Computed values

When a (100)-oriented CoMnBaP₂ surface (I4̄m2, #119) (7.6-Å-thick slab) is calculated with PET-OMat-S (machine-learned potential), the specific surface energy is 1.1 J/m^2.

We ran DFT-HSE06 on the (11-20) surface of BaAu3Si (R3m) (16.9 Å film) (remark: doubtful: it includes the strain energy of another functional's geometry) and found that its specific surface energy is 0.8 J/m^2.

We ran DFT-HSE06 on the (110) surface of Ti3TaRu4 (P4/mmm) (6.5 Å film) (remark: doubtful: it includes the strain energy of another functional's geometry) and found that its specific surface energy is 2.9 J/m^2.

We ran SevenNet-0 (machine-learned potential) on a (112̄0)-oriented Nb₂TiN₃ surface (P6̄m2, #187) (5.8-Å-thick slab) and found that its specific surface energy is 2.2 J/m^2.

We ran vdW-DF-cx on the (10-10) surface of Sc3RuAl3Sn2 (P-62m) (6.0 Å film) (remark: doubtful: it includes the strain energy of another functional's geometry) and found that its specific surface energy is 1.4 J/m^2.

We ran DFT-PBEsol on the (110) surface of MoNi2Al (P4/mmm) (5.7 Å film) and found that its specific surface energy is 2.4 J/m^2.

When a (010)-oriented NiBa₂B₂O₆ surface (C2/m, #12) (7.9-Å-thick slab) is calculated with AM05 (remark: doubtful: it includes the strain energy of another functional's geometry), the specific surface energy is 0.9 J/m^2.

When a (010)-oriented AlGaTe₃ surface (Cc, #9) (6.3-Å-thick slab) is calculated with DFT-r2SCAN, the specific surface energy is 0.3 J/m^2.

When a (110)-oriented ordered PbSnS₁.₅Se₀.₅ surface (P4mm, #99) (14.7-Å-thick slab) is calculated with DFT (LDA) (remark: doubtful: it includes the strain energy of another functional's geometry), the specific surface energy is 0.3 J/m^2.

We ran PBEsol+D3(BJ) on a (010)-oriented ordered Mg₀.₄Cd₀.₆Se₀.₄Te₀.₆ surface (Cm, #8) (8.9-Å-thick slab) (remark: doubtful: it includes the strain energy of another functional's geometry) and found that its specific surface energy is 0.5 J/m^2.

We ran DFT-HSE06 on a (100)-oriented Cu₂NiRh surface (I4̄m2, #119) (5.5-Å-thick slab) (remark: doubtful: it includes the strain energy of another functional's geometry) and found that its specific surface energy is 1.6 J/m^2.

We ran DFT-r2SCAN on a (112̄0)-oriented Ni₄PdCo₂ surface (R3̄m, #166) (5.0-Å-thick slab) and found that its specific surface energy is 2.2 J/m^2.

We ran BEEF-vdW on a (110)-oriented AuIrLa₃ surface (Cmcm, #63) (11.9-Å-thick slab) (remark: doubtful: it includes the strain energy of another functional's geometry) and found that its specific surface energy is 0.9 J/m^2.

When a (010)-oriented Ba₂N₂At surface (C2/c, #15) (8.8-Å-thick slab) is calculated with HISS (remark: doubtful: it includes the strain energy of another functional's geometry), the specific surface energy is 0.3 J/m^2.

We ran optB88-vdW on a (100)-oriented InPt₂Ca₂ surface (C2/c, #15) (14.5-Å-thick slab) (remark: doubtful: it includes the strain energy of another functional's geometry) and found that its specific surface energy is 1.1 J/m^2.

When a (101̄0)-oriented hexagonal Laves phase Cr₂Nb surface (8.4-Å-thick slab) is calculated with DFT-r2SCAN, the specific surface energy is 3.1 J/m^2.

When a (112̄0)-oriented Ni₅Pd surface (P6̄m2, #187) (5.1-Å-thick slab) is calculated with MACE-MPA-0 (machine-learned potential), the specific surface energy is 2.1 J/m^2.

When a (110)-oriented ordered Sc₀.₅In₀.₂₅Al₀.₂₅N surface (P4/mmm, #123) (11.1-Å-thick slab) is calculated with DFT-HSE06, the specific surface energy is 1.0 J/m^2.

When a (100)-oriented GaTi₃N surface (P4/mbm, #127) (5.7-Å-thick slab) is calculated with DFT-HSE06 (remark: doubtful: it includes the strain energy of another functional's geometry), the specific surface energy is 2.3 J/m^2.

When the (010) surface of TiW2NbO8 (Cmm2) (10.3 Å film) is calculated with DFT-PBEsol, the specific surface energy is 1.3 J/m^2.

When a (100)-oriented Ni₃Co₄ surface (Immm, #71) (4.9-Å-thick slab) is calculated with MEAM (force field), the specific surface energy is 2.0 J/m^2.

We ran DFT-HSE06 on a (100)-oriented Zr₂Te surface (C2/m, #12) (7.6-Å-thick slab) (remark: doubtful: it includes the strain energy of another functional's geometry) and found that its specific surface energy is 0.9 J/m^2.

When a (112̄0)-oriented CuKCl₂ surface (R3̄m, #166) (9.7-Å-thick slab) is calculated with DFT-PBEsol, the specific surface energy is 0.1 J/m^2.

We ran DFT-HSE06 on the (10-11) surface of Ta6Mo (R-3) (8.2 Å film) (remark: doubtful: it includes the strain energy of another functional's geometry) and found that its specific surface energy is 3.0 J/m^2.